Relaxed structures from a DFT study of Ti substituting for Cu at the Σ5 (310)[001] symmetric tilt grain boundary in fcc Cu; one Ti atom per 0.20 nm² of boundary, pulled along its normal at 0 K with the lateral lattice held, 40-site bicrystal 3.6 Å across at its narrowest with boundaries 12 Å apart

They can include metastable forms, forms that only their symmetry keeps from distorting, and reference structures, such as a clean host or a free molecule. Many lattices were held, and may come from another functional. Learned potentials proposed many of the starting structures, and made any amorphous part.

A periodic cell (38 Cu and 2 Ti atoms), relaxed in r2SCAN with the lattice held, which leaves a compressive stress of 0.4 GPa along z:
40
Lattice="3.5828 0 0 0 5.6649 0 0 0 23.3143" pbc="T T T"
Cu 0.897 0.994 0.007
Ti 2.689 4.708 0.008
Cu 0.897 3.134 1.186
Cu 2.688 1.427 1.607
Cu 0.897 5.4 2.117
Cu 2.689 3.728 2.746
Cu 0.897 1.981 3.338
Cu 2.688 0.302 3.862
Cu 0.897 4.271 4.411
Cu 2.688 2.558 5.006
Cu 0.897 0.848 5.566
Cu 2.689 4.819 6.106
Cu 0.897 3.108 6.666
Cu 2.689 1.396 7.26
Cu 0.897 5.364 7.809
Cu 2.688 3.686 8.335
Cu 0.897 1.939 8.925
Cu 2.688 0.266 9.554
Cu 0.897 4.239 10.065
Cu 2.688 2.531 10.486
Ti 0.897 0.958 11.666
Cu 2.689 4.672 11.664
Cu 2.689 2.533 12.843
Cu 0.897 4.24 13.264
Cu 2.689 0.267 13.775
Cu 0.898 1.939 14.403
Cu 2.689 3.686 14.995
Cu 0.898 5.364 15.52
Cu 2.689 1.395 16.069
Cu 0.898 3.108 16.663
Cu 2.689 4.818 17.223
Cu 0.897 0.848 17.763
Cu 2.689 2.558 18.324
Cu 0.898 4.27 18.918
Cu 2.689 0.302 19.467
Cu 0.898 1.98 19.992
Cu 2.689 3.727 20.583
Cu 0.897 5.399 21.211
Cu 2.689 1.426 21.722
Cu 0.897 3.134 22.144

A periodic cell (38 Cu and 2 Ti atoms), relaxed in r2SCAN with the lattice held, which leaves a tensile stress of 5.0 GPa along z:
40
Lattice="3.5828 0 0 0 5.6649 0 0 0 24.0137" pbc="T T T"
Cu 0.898 0.943 0.007
Ti 2.689 4.657 0.01
Cu 0.897 3.08 1.213
Cu 2.689 1.368 1.674
Cu 0.898 5.352 2.177
Cu 2.689 3.684 2.828
Cu 0.897 1.951 3.434
Cu 2.689 0.271 3.986
Cu 0.897 4.25 4.549
Cu 2.688 2.546 5.153
Cu 0.897 0.844 5.728
Cu 2.689 4.817 6.295
Cu 0.897 3.115 6.87
Cu 2.689 1.412 7.474
Cu 0.897 5.39 8.036
Cu 2.689 3.711 8.588
Cu 0.897 1.978 9.195
Cu 2.689 0.309 9.845
Cu 0.898 4.293 10.348
Cu 2.689 2.581 10.809
Ti 0.897 1.005 12.014
Cu 2.689 4.718 12.015
Cu 2.689 2.581 13.22
Cu 0.898 4.294 13.681
Cu 2.689 0.309 14.185
Cu 0.898 1.978 14.835
Cu 2.69 3.711 15.44
Cu 0.898 5.39 15.993
Cu 2.69 1.412 16.556
Cu 0.898 3.115 17.16
Cu 2.69 4.818 17.734
Cu 0.898 0.845 18.302
Cu 2.69 2.547 18.877
Cu 0.898 4.25 19.481
Cu 2.689 0.272 20.042
Cu 0.898 1.952 20.595
Cu 2.689 3.685 21.202
Cu 0.898 5.353 21.851
Cu 2.689 1.369 22.354
Cu 0.898 3.082 22.816

A periodic cell (38 Cu and 2 Ti atoms), relaxed in r2SCAN with the lattice held, which leaves a tensile stress of 9.8 GPa along z:
40
Lattice="3.5828 0 0 0 5.6649 0 0 0 24.7131" pbc="T T T"
Cu 0.9 0.918 0.006
Ti 2.692 4.63 0.005
Cu 0.9 3.051 1.24
Cu 2.692 1.334 1.737
Cu 0.9 5.326 2.233
Cu 2.691 3.66 2.909
Cu 0.9 1.936 3.53
Cu 2.691 0.256 4.105
Cu 0.9 4.241 4.683
Cu 2.691 2.545 5.298
Cu 0.9 0.847 5.889
Cu 2.691 4.824 6.479
Cu 0.9 3.127 7.069
Cu 2.691 1.43 7.684
Cu 0.9 5.415 8.263
Cu 2.691 3.736 8.837
Cu 0.899 2.013 9.458
Cu 2.691 0.347 10.135
Cu 0.9 4.338 10.631
Cu 2.691 2.622 11.127
Ti 0.9 1.043 12.361
Cu 2.691 4.756 12.362
Cu 2.692 2.622 13.596
Cu 0.901 4.339 14.093
Cu 2.692 0.348 14.589
Cu 0.901 2.014 15.265
Cu 2.693 3.737 15.886
Cu 0.901 5.417 16.461
Cu 2.693 1.432 17.039
Cu 0.902 3.128 17.655
Cu 2.693 4.825 18.245
Cu 0.902 0.849 18.836
Cu 2.693 2.546 19.426
Cu 0.902 4.243 20.041
Cu 2.693 0.258 20.62
Cu 0.902 1.937 21.194
Cu 2.693 3.66 21.815
Cu 0.901 5.326 22.491
Cu 2.692 1.335 22.988
Cu 0.901 3.051 23.483

A periodic cell (38 Cu and 2 Ti atoms), relaxed in r2SCAN with the lattice held, which leaves a tensile stress of 13.9 GPa along z:
40
Lattice="3.5828 0 0 0 5.6649 0 0 0 25.4126" pbc="T T T"
Cu 0.901 0.904 0.003
Ti 2.693 4.612 0.001
Cu 0.902 3.033 1.269
Cu 2.693 1.313 1.794
Cu 0.902 5.307 2.287
Cu 2.693 3.641 2.993
Cu 0.902 1.925 3.626
Cu 2.694 0.245 4.217
Cu 0.902 4.233 4.82
Cu 2.694 2.541 5.443
Cu 0.902 0.847 6.049
Cu 2.694 4.827 6.662
Cu 0.902 3.132 7.267
Cu 2.694 1.441 7.892
Cu 0.902 5.43 8.492
Cu 2.694 3.749 9.086
Cu 0.902 2.033 9.718
Cu 2.693 0.366 10.423
Cu 0.901 4.361 10.917
Cu 2.693 2.641 11.442
Ti 0.901 1.063 12.71
Cu 2.693 4.769 12.709
Cu 2.693 2.642 13.976
Cu 0.902 4.362 14.5
Cu 2.693 0.367 14.993
Cu 0.902 2.033 15.7
Cu 2.693 3.75 16.332
Cu 0.901 5.429 16.925
Cu 2.693 1.441 17.525
Cu 0.902 3.133 18.15
Cu 2.693 4.827 18.755
Cu 0.902 0.847 19.369
Cu 2.693 2.542 19.974
Cu 0.902 4.233 20.6
Cu 2.693 0.245 21.199
Cu 0.901 1.924 21.792
Cu 2.693 3.641 22.425
Cu 0.902 5.308 23.131
Cu 2.693 1.313 23.625
Cu 0.901 3.032 24.149

A periodic cell (38 Cu and 2 Ti atoms), relaxed in r2SCAN with the lattice held, which leaves a tensile stress of 17.1 GPa along z:
40
Lattice="3.5828 0 0 0 5.6649 0 0 0 26.112" pbc="T T T"
Cu 0.904 0.9 0.002
Ti 2.695 4.602 0.001
Cu 0.903 3.022 1.301
Cu 2.694 1.301 1.853
Cu 0.903 5.296 2.34
Cu 2.695 3.628 3.08
Cu 0.903 1.916 3.724
Cu 2.695 0.237 4.334
Cu 0.903 4.226 4.956
Cu 2.695 2.538 5.59
Cu 0.904 0.845 6.213
Cu 2.695 4.827 6.845
Cu 0.904 3.134 7.469
Cu 2.696 1.446 8.103
Cu 0.904 5.435 8.726
Cu 2.696 3.756 9.335
Cu 0.905 2.044 9.979
Cu 2.697 0.375 10.717
Cu 0.905 4.37 11.207
Cu 2.697 2.648 11.759
Ti 0.905 1.068 13.063
Cu 2.697 4.77 13.057
Cu 2.698 2.65 14.358
Cu 0.906 4.371 14.909
Cu 2.698 0.376 15.397
Cu 0.907 2.043 16.136
Cu 2.698 3.756 16.781
Cu 0.907 5.435 17.39
Cu 2.698 1.445 18.013
Cu 0.907 3.133 18.647
Cu 2.698 4.826 19.27
Cu 0.907 0.844 19.903
Cu 2.698 2.537 20.525
Cu 0.906 4.225 21.159
Cu 2.698 0.235 21.782
Cu 0.906 1.915 22.392
Cu 2.697 3.627 23.036
Cu 0.905 5.295 23.775
Cu 2.696 1.3 24.263
Cu 0.905 3.021 24.815

A periodic cell (38 Cu and 2 Ti atoms, net moment 1.4 μB), relaxed in r2SCAN with the lattice held, which leaves a tensile stress of 19.3 GPa along z:
40
Lattice="3.5828 0 0 0 5.6649 0 0 0 26.8114" pbc="T T T"
Cu 0.903 0.942 -0.001
Cu 0.905 3.047 1.337
Cu 2.697 1.322 1.911
Cu 0.906 5.316 2.405
Cu 2.698 3.641 3.169
Cu 0.907 1.928 3.823
Cu 2.699 0.246 4.449
Cu 0.908 4.23 5.096
Cu 2.7 2.54 5.736
Cu 0.909 0.845 6.378
Cu 2.7 4.824 7.027
Cu 0.909 3.129 7.669
Cu 2.7 1.439 8.308
Cu 0.909 5.424 8.956
Cu 2.7 3.742 9.581
Cu 0.908 2.029 10.234
Cu 2.699 0.354 10.999
Cu 0.907 4.347 11.493
Cu 2.698 2.622 12.067
Ti 0.905 1.031 13.414
Cu 2.697 4.73 13.402
Cu 2.695 2.627 14.743
Cu 0.904 4.351 15.315
Cu 2.695 0.356 15.809
Cu 0.903 2.029 16.573
Cu 2.694 3.743 17.228
Cu 0.903 5.425 17.854
Cu 2.694 1.441 18.501
Cu 0.902 3.13 19.14
Cu 2.693 4.825 19.782
Cu 0.902 0.847 20.432
Cu 2.693 2.542 21.074
Cu 0.902 4.232 21.713
Cu 2.693 0.247 22.361
Cu 0.902 1.929 22.985
Cu 2.693 3.642 23.64
Cu 0.902 5.316 24.405
Cu 2.694 1.322 24.899
Cu 0.902 3.046 25.472
Ti 2.695 4.64 26.807

A periodic cell (38 Cu and 2 Ti atoms, net moment 2.2 μB), relaxed in r2SCAN with the lattice held, which leaves a tensile stress of 20.9 GPa along z:
40
Lattice="3.5828 0 0 0 5.6649 0 0 0 27.5109" pbc="T T T"
Cu 0.905 1.005 0
Ti 2.696 4.691 0.007
Cu 0.905 3.081 1.396
Cu 2.697 1.349 1.97
Cu 0.906 5.344 2.487
Cu 2.697 3.659 3.274
Cu 0.905 1.944 3.929
Cu 2.696 0.26 4.573
Cu 0.906 4.238 5.247
Cu 2.697 2.544 5.886
Cu 0.907 0.846 6.545
Cu 2.698 4.818 7.212
Cu 0.906 3.121 7.872
Cu 2.697 1.427 8.511
Cu 0.905 5.404 9.184
Cu 2.697 3.72 9.829
Cu 0.905 2.004 10.481
Cu 2.697 0.32 11.269
Cu 0.905 4.312 11.785
Cu 2.697 2.578 12.365
Ti 0.905 0.974 13.786
Cu 2.697 4.66 13.752
Cu 2.697 2.59 15.153
Cu 0.907 4.319 15.727
Cu 2.698 0.323 16.24
Cu 0.906 2.005 17.028
Cu 2.698 3.722 17.686
Cu 0.907 5.406 18.331
Cu 2.698 1.429 19.003
Cu 0.907 3.122 19.64
Cu 2.699 4.819 20.301
Cu 0.908 0.847 20.969
Cu 2.698 2.544 21.627
Cu 0.906 4.237 22.265
Cu 2.698 0.26 22.939
Cu 0.906 1.944 23.584
Cu 2.698 3.66 24.239
Cu 0.906 5.343 25.027
Cu 2.697 1.349 25.541
Cu 0.905 3.082 26.12

A periodic cell (38 Cu and 2 Ti atoms, net moment 2.3 μB), relaxed in r2SCAN with the lattice held, which leaves a tensile stress of 21.0 GPa along z:
40
Lattice="3.5828 0 0 0 5.6649 0 0 0 27.8606" pbc="T T T"
Ti 2.7 4.663 0.27
Cu 0.91 3.004 1.46
Cu 2.702 1.293 2.022
Cu 0.911 5.297 2.554
Cu 2.703 3.619 3.323
Cu 0.912 1.904 3.996
Cu 2.704 0.221 4.646
Cu 0.912 4.198 5.309
Cu 2.704 2.507 5.956
Cu 0.912 0.808 6.611
Cu 2.703 4.781 7.284
Cu 0.912 3.086 7.938
Cu 2.703 1.392 8.588
Cu 0.911 5.37 9.264
Cu 2.702 3.685 9.914
Cu 0.91 1.985 10.534
Cu 2.701 0.281 11.276
Cu 0.909 4.26 11.88
Cu 2.7 2.502 12.49
Cu 2.698 4.652 13.872
Ti 0.905 1.001 14.204
Cu 2.696 2.659 15.398
Cu 0.905 4.371 15.955
Cu 2.696 0.367 16.492
Cu 0.905 2.047 17.26
Cu 2.697 3.762 17.932
Cu 0.906 5.445 18.582
Cu 2.697 1.467 19.244
Cu 0.906 3.159 19.892
Cu 2.697 4.858 20.549
Cu 0.907 0.885 21.222
Cu 2.698 2.579 21.875
Cu 0.907 4.273 22.526
Cu 2.698 0.296 23.203
Cu 0.908 1.98 23.85
Cu 2.699 3.681 24.471
Cu 0.908 5.384 25.221
Cu 2.7 1.407 25.813
Cu 0.909 3.163 26.432
Cu 0.909 1.008 27.801

A periodic cell (38 Cu and 2 Ti atoms, net moment 2.4 μB), relaxed in r2SCAN with the lattice held, which leaves a tensile stress of 21.0 GPa along z:
40
Lattice="3.5828 0 0 0 5.6649 0 0 0 28.0354" pbc="T T T"
Ti 2.698 4.659 0.301
Cu 0.907 2.998 1.486
Cu 2.698 1.287 2.039
Cu 0.907 5.292 2.586
Cu 2.699 3.612 3.35
Cu 0.907 1.897 4.022
Cu 2.699 0.215 4.674
Cu 0.908 4.192 5.334
Cu 2.699 2.5 5.986
Cu 0.908 0.801 6.64
Cu 2.7 4.773 7.315
Cu 0.908 3.078 7.97
Cu 2.7 1.383 8.622
Cu 0.908 5.359 9.298
Cu 2.7 3.673 9.951
Cu 0.908 1.976 10.567
Cu 2.7 0.268 11.289
Cu 0.908 4.242 11.923
Cu 2.7 2.48 12.545
Cu 2.698 4.636 13.95
Ti 0.906 1.008 14.349
Cu 2.698 2.673 15.533
Cu 0.907 4.383 16.079
Cu 2.698 0.378 16.634
Cu 0.907 2.058 17.395
Cu 2.699 3.773 18.067
Cu 0.908 5.454 18.719
Cu 2.699 1.477 19.379
Cu 0.908 3.168 20.03
Cu 2.7 4.867 20.685
Cu 0.909 0.894 21.36
Cu 2.7 2.589 22.015
Cu 0.909 4.283 22.666
Cu 2.7 0.306 23.343
Cu 0.909 1.992 23.993
Cu 2.7 3.69 24.611
Cu 0.909 5.395 25.347
Cu 2.7 1.42 25.959
Cu 0.909 3.178 26.582
Cu 0.908 1.019 27.967

A periodic cell (38 Cu and 2 Ti atoms), relaxed in PBEsol with the lattice held, which leaves a compressive stress of 0.3 GPa along z:
40
Lattice="3.5692 0 0 0 5.6434 0 0 0 23.2259" pbc="T T T"
Cu 0.898 0.979 -0.001
Ti 2.683 4.684 -0.001
Cu 0.898 3.118 1.171
Cu 2.683 1.417 1.586
Cu 0.899 5.372 2.098
Cu 2.683 3.708 2.725
Cu 0.898 1.967 3.313
Cu 2.683 0.296 3.837
Cu 0.898 4.249 4.385
Cu 2.683 2.544 4.977
Cu 0.898 0.84 5.536
Cu 2.683 4.797 6.075
Cu 0.898 3.093 6.634
Cu 2.683 1.387 7.225
Cu 0.898 5.34 7.774
Cu 2.683 3.669 8.298
Cu 0.898 1.929 8.886
Cu 2.683 0.265 9.512
Cu 0.898 4.22 10.025
Cu 2.683 2.519 10.441
Ti 0.898 0.953 11.612
Cu 2.683 4.658 11.612
Cu 2.683 2.519 12.784
Cu 0.898 4.22 13.2
Cu 2.683 0.265 13.712
Cu 0.898 1.929 14.338
Cu 2.683 3.67 14.927
Cu 0.898 5.341 15.451
Cu 2.683 1.388 15.999
Cu 0.898 3.093 16.59
Cu 2.683 4.797 17.149
Cu 0.898 0.841 17.688
Cu 2.683 2.544 18.247
Cu 0.898 4.249 18.838
Cu 2.683 0.297 19.387
Cu 0.898 1.968 19.911
Cu 2.682 3.708 20.499
Cu 0.898 5.372 21.126
Cu 2.683 1.417 21.638
Cu 0.898 3.118 22.054

A periodic cell (38 Cu and 2 Ti atoms), relaxed in PBEsol with the lattice held, which leaves a tensile stress of 5.3 GPa along z:
40
Lattice="3.5692 0 0 0 5.6434 0 0 0 23.9227" pbc="T T T"
Cu 0.89 0.936 -0.001
Ti 2.675 4.642 0.002
Cu 0.89 3.072 1.2
Cu 2.674 1.366 1.653
Cu 0.89 5.332 2.16
Cu 2.675 3.672 2.808
Cu 0.89 1.944 3.411
Cu 2.675 0.271 3.961
Cu 0.89 4.233 4.524
Cu 2.674 2.537 5.125
Cu 0.89 0.84 5.698
Cu 2.675 4.799 6.264
Cu 0.89 3.102 6.837
Cu 2.674 1.406 7.438
Cu 0.89 5.368 8
Cu 2.674 3.695 8.551
Cu 0.89 1.968 9.154
Cu 2.675 0.307 9.802
Cu 0.89 4.274 10.308
Cu 2.674 2.567 10.763
Ti 0.89 0.998 11.963
Cu 2.674 4.704 11.961
Cu 2.674 2.568 13.16
Cu 0.89 4.275 13.615
Cu 2.675 0.308 14.121
Cu 0.89 1.968 14.769
Cu 2.674 3.696 15.372
Cu 0.89 5.369 15.923
Cu 2.674 1.407 16.485
Cu 0.89 3.103 17.086
Cu 2.675 4.8 17.659
Cu 0.89 0.841 18.225
Cu 2.674 2.538 18.799
Cu 0.89 4.234 19.4
Cu 2.675 0.272 19.962
Cu 0.89 1.945 20.513
Cu 2.675 3.672 21.115
Cu 0.89 5.334 21.762
Cu 2.674 1.367 22.27
Cu 0.89 3.074 22.724

A periodic cell (38 Cu and 2 Ti atoms), relaxed in PBEsol with the lattice held, which leaves a tensile stress of 10.2 GPa along z:
40
Lattice="3.5692 0 0 0 5.6434 0 0 0 24.6194" pbc="T T T"
Cu 0.889 0.904 0.002
Ti 2.674 4.608 0.001
Cu 0.889 3.037 1.229
Cu 2.674 1.326 1.719
Cu 0.889 5.299 2.219
Cu 2.673 3.64 2.894
Cu 0.889 1.922 3.509
Cu 2.673 0.249 4.083
Cu 0.888 4.217 4.662
Cu 2.673 2.527 5.274
Cu 0.888 0.836 5.862
Cu 2.673 4.796 6.451
Cu 0.888 3.105 7.04
Cu 2.673 1.415 7.652
Cu 0.888 5.383 8.231
Cu 2.673 3.711 8.804
Cu 0.888 1.993 9.419
Cu 2.673 0.332 10.094
Cu 0.889 4.306 10.595
Cu 2.673 2.596 11.083
Ti 0.889 1.025 12.309
Cu 2.673 4.729 12.312
Cu 2.674 2.596 13.539
Cu 0.889 4.307 14.028
Cu 2.674 0.334 14.529
Cu 0.89 1.994 15.204
Cu 2.674 3.711 15.819
Cu 0.889 5.384 16.392
Cu 2.674 1.417 16.971
Cu 0.889 3.107 17.584
Cu 2.674 4.798 18.172
Cu 0.889 0.836 18.76
Cu 2.675 2.529 19.349
Cu 0.89 4.218 19.962
Cu 2.674 0.251 20.54
Cu 0.889 1.923 21.113
Cu 2.674 3.641 21.729
Cu 0.889 5.3 22.403
Cu 2.674 1.326 22.905
Cu 0.889 3.037 23.393

A periodic cell (38 Cu and 2 Ti atoms), relaxed in PBEsol with the lattice held, which leaves a tensile stress of 14.4 GPa along z:
40
Lattice="3.5692 0 0 0 5.6434 0 0 0 25.3162" pbc="T T T"
Cu 0.888 0.888 -0.002
Ti 2.672 4.589 0
Cu 0.888 3.016 1.257
Cu 2.672 1.301 1.776
Cu 0.888 5.278 2.274
Cu 2.673 3.619 2.977
Cu 0.888 1.907 3.605
Cu 2.672 0.234 4.196
Cu 0.888 4.205 4.796
Cu 2.673 2.52 5.419
Cu 0.888 0.831 6.022
Cu 2.673 4.796 6.634
Cu 0.888 3.106 7.237
Cu 2.673 1.421 7.861
Cu 0.888 5.391 8.459
Cu 2.673 3.719 9.051
Cu 0.888 2.007 9.679
Cu 2.673 0.348 10.383
Cu 0.888 4.325 10.879
Cu 2.673 2.611 11.398
Ti 0.888 1.036 12.653
Cu 2.673 4.738 12.658
Cu 2.673 2.609 13.915
Cu 0.888 4.324 14.435
Cu 2.673 0.347 14.932
Cu 0.888 2.007 15.636
Cu 2.672 3.718 16.263
Cu 0.888 5.391 16.854
Cu 2.672 1.42 17.454
Cu 0.888 3.105 18.077
Cu 2.672 4.795 18.681
Cu 0.888 0.83 19.292
Cu 2.672 2.519 19.895
Cu 0.888 4.205 20.518
Cu 2.673 0.234 21.118
Cu 0.888 1.907 21.71
Cu 2.672 3.618 22.336
Cu 0.888 5.278 23.04
Cu 2.672 1.301 23.538
Cu 0.888 3.016 24.057

A periodic cell (38 Cu and 2 Ti atoms), relaxed in PBEsol with the lattice held, which leaves a tensile stress of 17.6 GPa along z:
40
Lattice="3.5692 0 0 0 5.6434 0 0 0 26.013" pbc="T T T"
Cu 0.89 3.017 1.287
Cu 2.675 1.3 1.832
Cu 0.891 5.277 2.327
Cu 2.675 3.615 3.062
Cu 0.891 1.907 3.701
Cu 2.675 0.232 4.307
Cu 0.891 4.203 4.933
Cu 2.675 2.52 5.564
Cu 0.891 0.831 6.183
Cu 2.676 4.797 6.817
Cu 0.891 3.108 7.436
Cu 2.675 1.425 8.068
Cu 0.891 5.394 8.69
Cu 2.675 3.721 9.3
Cu 0.891 2.013 9.938
Cu 2.675 0.351 10.673
Cu 0.891 4.328 11.168
Cu 2.676 2.611 11.714
Ti 0.891 1.034 13.001
Cu 2.675 4.731 13.003
Cu 2.675 2.61 14.293
Cu 0.89 4.328 14.837
Cu 2.675 0.351 15.334
Cu 0.891 2.014 16.069
Cu 2.675 3.722 16.706
Cu 0.89 5.395 17.314
Cu 2.676 1.425 17.939
Cu 0.891 3.108 18.569
Cu 2.676 4.796 19.19
Cu 0.891 0.831 19.822
Cu 2.675 2.52 20.442
Cu 0.891 4.203 21.075
Cu 2.675 0.233 21.695
Cu 0.892 1.905 22.306
Cu 2.676 3.615 22.944
Cu 0.891 5.276 23.678
Cu 2.676 1.299 24.174
Cu 0.891 3.017 24.719
Cu 0.891 0.896 26.01
Ti 2.675 4.593 26.01

A periodic cell (38 Cu and 2 Ti atoms), relaxed in PBEsol with the lattice held, which leaves a tensile stress of 20.1 GPa along z:
40
Lattice="3.5692 0 0 0 5.6434 0 0 0 26.7098" pbc="T T T"
Cu 0.891 3.034 1.315
Cu 2.676 1.314 1.885
Cu 0.891 5.289 2.382
Cu 2.676 3.622 3.146
Cu 0.891 1.913 3.794
Cu 2.676 0.237 4.419
Cu 0.891 4.203 5.068
Cu 2.676 2.519 5.706
Cu 0.892 0.829 6.344
Cu 2.676 4.792 6.995
Cu 0.891 3.102 7.635
Cu 2.676 1.418 8.27
Cu 0.891 5.384 8.92
Cu 2.676 3.708 9.545
Cu 0.892 1.999 10.192
Cu 2.676 0.332 10.959
Cu 0.892 4.307 11.455
Cu 2.676 2.585 12.025
Cu 2.676 4.7 13.346
Ti 0.891 1.009 13.353
Cu 2.676 2.589 14.672
Cu 0.892 4.309 15.24
Cu 2.676 0.334 15.735
Cu 0.891 2 16.501
Cu 2.676 3.709 17.149
Cu 0.891 5.385 17.774
Cu 2.675 1.419 18.424
Cu 0.891 3.103 19.061
Cu 2.676 4.793 19.699
Cu 0.891 0.83 20.35
Cu 2.676 2.52 20.989
Cu 0.891 4.204 21.626
Cu 2.675 0.238 22.275
Cu 0.891 1.914 22.901
Cu 2.676 3.623 23.547
Cu 0.891 5.29 24.313
Cu 2.676 1.314 24.81
Cu 0.891 3.035 25.379
Cu 0.891 0.922 26.702
Ti 2.676 4.614 26.706

A periodic cell (38 Cu and 2 Ti atoms), relaxed in PBEsol with the lattice held, which leaves a tensile stress of 21.9 GPa along z:
40
Lattice="3.5692 0 0 0 5.6434 0 0 0 27.4065" pbc="T T T"
Ti 2.673 4.664 0.029
Cu 0.888 3.073 1.355
Cu 2.674 1.35 1.941
Cu 0.889 5.324 2.436
Cu 2.673 3.652 3.232
Cu 0.888 1.937 3.892
Cu 2.672 0.255 4.535
Cu 0.888 4.214 5.211
Cu 2.673 2.525 5.852
Cu 0.889 0.83 6.509
Cu 2.673 4.787 7.18
Cu 0.889 3.092 7.836
Cu 2.673 1.404 8.477
Cu 0.889 5.362 9.153
Cu 2.673 3.68 9.798
Cu 0.889 1.966 10.452
Cu 2.674 0.291 11.25
Cu 0.888 4.26 11.748
Cu 2.673 2.535 12.341
Ti 0.889 0.956 13.707
Cu 2.673 4.642 13.694
Cu 2.673 2.542 15.054
Cu 0.889 4.267 15.642
Cu 2.673 0.295 16.141
Cu 0.889 1.969 16.937
Cu 2.673 3.684 17.592
Cu 0.889 5.364 18.238
Cu 2.673 1.407 18.912
Cu 0.888 3.095 19.555
Cu 2.674 4.79 20.21
Cu 0.889 0.833 20.88
Cu 2.673 2.529 21.538
Cu 0.889 4.217 22.18
Cu 2.673 0.26 22.857
Cu 0.888 1.941 23.501
Cu 2.673 3.654 24.151
Cu 0.888 5.331 24.945
Cu 2.673 1.363 25.452
Cu 0.888 3.091 26.047
Cu 0.889 0.978 27.394

A periodic cell (38 Cu and 2 Ti atoms), relaxed in PBEsol with the lattice held, which leaves a tensile stress of 23.0 GPa along z:
40
Lattice="3.5692 0 0 0 5.6434 0 0 0 28.1033" pbc="T T T"
Cu 0.887 3.151 1.384
Cu 2.672 1.42 1.991
Cu 0.887 5.385 2.502
Cu 2.671 3.699 3.322
Cu 0.886 1.977 3.984
Cu 2.67 0.289 4.649
Cu 0.886 4.234 5.352
Cu 2.671 2.538 5.998
Cu 0.887 0.836 6.673
Cu 2.672 4.782 7.364
Cu 0.887 3.08 8.04
Cu 2.672 1.384 8.685
Cu 0.887 5.328 9.386
Cu 2.671 3.64 10.055
Cu 0.887 1.917 10.715
Cu 2.671 0.232 11.537
Cu 0.887 4.196 12.048
Cu 2.672 2.464 12.657
Cu 2.673 4.561 14.045
Ti 0.887 0.881 14.055
Cu 2.671 2.47 15.44
Cu 0.886 4.203 16.043
Cu 2.671 0.237 16.563
Cu 0.887 1.921 17.376
Cu 2.672 3.642 18.038
Cu 0.888 5.33 18.703
Cu 2.672 1.384 19.402
Cu 0.887 3.08 20.05
Cu 2.671 4.782 20.724
Cu 0.886 0.835 21.416
Cu 2.671 2.538 22.091
Cu 0.887 4.233 22.737
Cu 2.672 0.288 23.439
Cu 0.886 1.976 24.103
Cu 2.671 3.696 24.764
Cu 0.886 5.383 25.579
Cu 2.671 1.416 26.099
Cu 0.887 3.15 26.702
Cu 0.886 1.057 28.096
Ti 2.671 4.736 28.098

A periodic cell (38 Cu and 2 Ti atoms), relaxed in PBEsol with the lattice held, which leaves a tensile stress of 23.4 GPa along z:
40
Lattice="3.5692 0 0 0 5.6434 0 0 0 28.4517" pbc="T T T"
Cu 0.889 3.193 1.396
Cu 2.673 1.456 2.013
Cu 0.887 5.418 2.536
Cu 2.672 3.724 3.366
Cu 0.888 1.998 4.029
Cu 2.672 0.305 4.709
Cu 0.888 4.243 5.42
Cu 2.672 2.544 6.072
Cu 0.888 0.836 6.755
Cu 2.673 4.778 7.453
Cu 0.888 3.07 8.138
Cu 2.673 1.37 8.793
Cu 0.888 5.308 9.503
Cu 2.673 3.616 10.179
Cu 0.888 1.891 10.845
Cu 2.673 0.198 11.668
Cu 0.888 4.162 12.199
Cu 2.673 2.426 12.808
Ti 0.888 0.835 14.202
Cu 2.673 4.511 14.22
Cu 2.672 2.418 15.626
Cu 0.888 4.157 16.238
Cu 2.672 0.195 16.772
Cu 0.888 1.889 17.594
Cu 2.673 3.612 18.256
Cu 0.888 5.305 18.933
Cu 2.673 1.366 19.646
Cu 0.888 3.066 20.296
Cu 2.673 4.772 20.981
Cu 0.887 0.831 21.68
Cu 2.673 2.538 22.364
Cu 0.889 4.238 23.016
Cu 2.673 0.299 23.728
Cu 0.888 1.992 24.403
Cu 2.672 3.715 25.067
Cu 0.888 5.408 25.891
Cu 2.673 1.443 26.425
Cu 0.888 3.18 27.029
Cu 0.888 1.098 28.445
Ti 2.672 4.773 28.422

A periodic cell (38 Cu and 2 Ti atoms), relaxed in PBEsol with the lattice held, which leaves a tensile stress of 22.2 GPa along z:
40
Lattice="3.5692 0 0 0 5.6434 0 0 0 28.6259" pbc="T T T"
Cu 0.887 0.989 0.06
Cu 0.887 3.331 1.365
Cu 2.671 1.552 2.216
Cu 0.888 5.466 2.9
Cu 2.672 3.758 3.568
Cu 0.887 2.071 4.197
Cu 2.672 0.382 4.853
Cu 0.888 4.334 5.533
Cu 2.672 2.643 6.19
Cu 0.888 0.95 6.856
Cu 2.671 4.903 7.528
Cu 0.887 3.207 8.189
Cu 2.672 1.516 8.837
Cu 0.888 5.466 9.516
Cu 2.671 3.776 10.169
Cu 0.887 2.063 10.867
Cu 2.672 0.396 11.594
Cu 0.887 4.382 12.169
Cu 2.672 2.676 12.738
Ti 0.887 0.994 13.756
Cu 2.671 4.618 14.377
Cu 2.671 2.283 15.679
Cu 0.887 4.06 16.516
Cu 2.671 0.143 17.194
Cu 0.887 1.849 17.866
Cu 2.671 3.535 18.493
Cu 0.887 5.225 19.15
Cu 2.671 1.271 19.83
Cu 0.887 2.962 20.488
Cu 2.671 4.655 21.152
Cu 0.886 0.701 21.826
Cu 2.671 2.397 22.486
Cu 0.886 4.087 23.134
Cu 2.671 0.137 23.814
Cu 0.886 1.827 24.467
Cu 2.671 3.538 25.164
Cu 0.887 5.205 25.889
Cu 2.671 1.22 26.467
Cu 0.886 2.927 27.039
Ti 2.672 4.61 28.052
